First-principles data

Compound; Symmetry; Method; Conduction-band effective mass [m_e]
hexagonal Ca9Te2SeC9; P-62m, hexagonal; SCAN+rVV10; 1.17